Calculations on the (001) surface of Ni4GdAs2 [P4_2/mnm, tetragonal] (d_slab = 9.3 Å) with r2SCAN yield a calculated band gap of 0.00 eV.

Calculations on a (100) film of RbCaSb (about 11 Å thick, with Sr for the outermost Ca) with HSEsol yield a calculated band gap of 1.36 eV.